Computed values

low-density a-InGaZnO₄ (ρ = 5.53 g/cm³), O atom (bonded to 1 In and 2 Ga; 3.28 Å from the defect) at an O vacancy (charge +2; the missing O was bonded to 2 In and 2 Zn; nearest metals In at 2.0 Å, Zn at 2.5 Å, In at 2.6 Å, Zn at 3.1 Å and Zn at 3.3 Å) | LAK on r2SCAN geometries (remark: such values missed their lab check; a learned potential made the glass; includes a lasting rearrangement of the glass) | ¹⁷O C_Q 5.45 MHz
H-terminated AlN(0001̄), reaction Mg(C5H5)2(g) + H* → MgC5H5* + C5H6(g) (exchange with a surface group; the molecule's C atom bonds to the surface group's H atom, and the rest of the molecule stays on the surface) at a surface N atom, three-quarters of the surface atoms H-terminated, A = 1.00 nm² per cell | r2SCAN+rVV10 (remark: not checked against measurements; crowded by its periodic images; includes a rearrangement after desorption) | overall reaction barrier, maximum energy rise from any state to a subsequent state, including product desorption 1.46 eV
isolated neutral Br–Hg atom pair, lowest state found, E(AB) − E(A) − E(B) | scalar-relativistic r2SCAN (remark: not checked against measurements) | E_int at R = 2.4 Å -0.975 eV
ZnTe (F-43m), H on Te's site | DD-RSH-CAM (remark: this method missed its lab check) | highest stable defect charge state 1 e
wurtzite AlN in which Ti replaces 2.08% of the cations and C replaces 2.08% of the anions, zero stress, single Al₄₇TiCN₄₇ SQS, monodomain state | DFT-PBEsol (remark: not checked against measurements) | C11 373 GPa | C12 138 GPa | C13 108 GPa | C33 343 GPa | C44 110 GPa
Co (No. 194), Fe at an Co lattice site, (0001)⟨11-20⟩ edge dislocation,, b = 1/3⟨11-20⟩, line direction ⟨1-100⟩, slip plane (0001), one defect per 8.7 Å of dislocation line | RPBE | d_NN(Fe) at the dislocation core 2.44 angstrom | Löwdin Q(Fe), core site 0.30 e | Hirshfeld-projected atomic moment of iron at the dislocation core 2.70 μ_B | distance r from the core center, most stable site 3.1 angstrom | Voronoi excess volume of its most favourable core site before segregation 6.3 %
reaction Ti(CH3NCH2)* → Ti* + CH3NCH2* on Si-terminated TiSi(210) (axes b < c < a) | r2SCAN+rVV10//rev-vdW-DF2 (remark: this method puts whole depositions too far uphill) | reaction energy for separately adsorbed reactants and products 0.71 eV
SiO₂/Si(111), O atom (bonded to 2 Si at 1.60 Å with an angle of 134°; 3.0 Å from the defect's centre; 5.2 Å into the amorphous SiO2 from the interface) at interstitial H (charge -1; 6.0 Å into the amorphous SiO2 from the interface) in a stack | r2SCAN ΔSCF on HSE06 geometries (remark: atoms' shifts narrowly missed their lab check; one small model of the interface) | change in the same atom's O 1s binding energy on introducing the defect -0.73 eV